Zn3CrN4 (space group I-42m) by DFT (r2SCAN) -> volumetric mass density 5.62 g/cm^3, energy above the convex hull of competing phases 18 meV per atom, atomization energy per atom 3.64 eV per atom